crystal & space group & case & functional & remark & result \\
\hline
AlZnMg$_3$ & C2/m & - & PET-OMat-S (machine-learned potential) & - & bulk modulus K 44 GPa \\
(110)-oriented HgGeSe surface & Pmn2$_1$ & slab thickness = 16.6 Å & r²SCAN & doubtful: it includes the strain energy of another functional's geometry & surface energy 0.20 J/m² \\
IrCo5Ni & Cm & - & r²SCAN & - & net magnetic moment μ 1.48 μB per atom \\
Pd$_3$Pt$_3$GeSi$_2$ & P3 & neutral point defect V$_{Pd}$, relative to the pure elements, supercell of 27 atoms & BEEF-vdW & doubtful: it includes the strain energy of another functional's geometry & E$_{form}$ 1.00 eV \\